DFT results

double perovskite Ba$_{2}$InNbO$_{6}$, $\mathrm{Va_{In}}$, in the growth environment that most promotes this defect by r²SCAN with HSE06 band edges => energy of formation for net charge 0 with the electron chemical potential at the VBM 4.38 eV, energy of formation for net charge -3 with the electron chemical potential at the VBM 8.15 eV
HfS$_{3}$ (hafnium sulfide) (Cmcm, #63), $\mathrm{Va_{Hf}}$, in the growth environment that most promotes this defect by r²SCAN+rVV10 with HSE06 band edges (remark: further charges may be stable) => energy of formation for net charge +2 with the electron chemical potential at the VBM 2.27 eV, energy of formation for net charge +1 with the electron chemical potential at the VBM 2.42 eV, energy of formation for net charge 0 with the electron chemical potential at the VBM 3.46 eV, energy of formation for net charge -1 with the electron chemical potential at the VBM 3.68 eV, energy of formation for net charge -2 with the electron chemical potential at the VBM 4.99 eV, energy of formation for net charge -3 with the electron chemical potential at the VBM 6.97 eV